Calculated properties

H interstitial in amorphous In-Al-Zn-O (In:Al:Zn = 3:1:2), EF at the CBM, referenced to ½H2
functional: DD-PBE0
remark: a learned potential made the glass; not checked against measurements; some of its traps are shallow in r2SCAN, and may ionise in a larger cell
standard deviation of the site-dependent formation energy for the charge state q = -1: 0.33 eV

single H substituting for one O in amorphous In–Ta oxide of composition In:Ta = 5:1, EF at the conduction band edge, referenced to half the total energies of O2 and H2
functional: hybrid DFT (HSE06)
remark: a learned potential made the glass; not checked against measurements; single trapped electrons weren't searched, and may be lower in hybrids; at some sites another trap is over 1 eV lower
standard deviation of the site-dependent formation energy for the charge state q = -1: 0.64 eV